Simulation summary

HSE06 gives W$_2$MoTe$_2$Se$_2$S$_2$ (P3m1) a calculated smallest valence-to-conduction band separation at the same k-point of 0.27 eV and a calculated SOC-corrected band gap of 0.00 eV.
r2SCAN predicts that ZnBeS$_2$ (Pmn2$_1$) has a calculated smallest valence-to-conduction band separation at the same k-point of 3.30 eV.